formula; space group; theory; shortest distance from Zn to another atom [Å]
MgZnO2; Cm, no. 8; LDA; 1.929